optB88-vdW//rev-vdW-DF2 run on dissociation of adsorbed CH3CCHC(CH3)O into adsorbed CH3CCHCCH3 and O on the Al/Rh-terminated RhAl(110) surface (remark: not checked against measurements) finished: ΔE of reaction with adsorbates at infinite separation = -0.43 eV
DFT-r2SCAN run on a-InGaZnO (In:Ga:Zn = 1:1:2), O atom (bonded to 2 In and 2 Zn at 1.95 to 2.14 Å), defect-free, melt-quenched sample 5 (remark: such values missed their lab check; a learned potential made the glass) finished: ¹⁷O quadrupolar coupling constant C_Q = -3.41 MHz, EFG asymmetry parameter η = 0.14
DFT (LDA) run on Ruddlesden-Popper Sr3Zr2O7, (001) film at +2% biaxial strain, space group Cmc21 (remark: not checked against measurements) finished: deformation energy vs. the unstressed lattice = 96.4 meV per formula unit, ⟨σ_∥⟩ (tension positive) = 4.5 GPa
harmonic transition-state theory on rev-vdW-DF2 run on dissociation of adsorbed Ti(NH)Br into adsorbed TiNBr and H on the N/Ti-terminated TiN(100) surface (remark: this method missed its lab check on barriers; the barrier may be too low, as DFT didn't follow the whole path) finished: log10 k_f(200 °C) in s⁻¹ = 3.6, log10 k_f(300 °C) in s⁻¹ = 5.1, log10 k_f(400 °C) in s⁻¹ = 6.2, log10 k_b (s⁻¹ per site, unit coverages) at 300 °C = 12.9
HSE06+rVV10 on r2SCAN+rVV10 geometries run on one Mo atom on free-standing pristine monolayer 1H-WSe2, at 6% biaxial tension (remark: the same calculation in r2SCAN+rVV10 missed its lab check) finished: E_ads at the most favorable site, referenced to the isolated atom, positive for binding = 4.85 eV
optB88-vdW//rev-vdW-DF2 run on the reaction CH3C(O)CHC(CH2)O* → CH3C(O)CHCCH2* + O* on Mo(321) (remark: the same calculation in rev-vdW-DF2 missed its lab check) finished: energy barrier for the surface reaction from the adsorbed initial state = 0.59 eV
B2GP-PLYP-D3(BJ)//ωB97X-D3(BJ) run on gaseous IrCp(CO)(py), name: carbonyl(cyclopentadienyl)(pyridine)iridium (remark: not checked against measurements) finished: first vertical ionization energy = 6.11 eV, AIE = 6.01 eV, vertical electron affinity (VEA) = 0.05 eV, EA_ad = 0.40 eV, vertical electron detachment energy of the anion = 0.47 eV
RPBE//r2SCAN+rVV10 run on fluorinated alpha-Al2O3(0001), 15.3 F/nm², reaction Al* + F* + CH4(g) → Al(CH3)* + HF(g) at a top Al atom (originally bonded to 3 O and 3 F), lateral cell area of 1.37 nm² (remark: not checked against measurements) finished: reaction energy of the ligand's uptake = 3.03 eV